{"formula": "otherwise pristine 2×1-reconstructed silicon (001) surface", "case": "band of the Si-Cl stretch of Cl bonded to Si (mixed with the motion of the slab's own bonds; one mode per cell) at the reacting site before the step Cl* + H* → HCl(g) (at the two atoms of one dimer (Si-Cl and Si-H)), cell area 2.4 nm²", "xc": "PBEsol", "remark": "not checked against measurements; rough, from few k-points", "in-plane infrared intensity I_x + I_y per cell [km/mol]": 57}